Calculated properties

SiTe2 (Ibam) by r2SCAN+rVV10 -> cell volume per atom 34.7 Å³/atom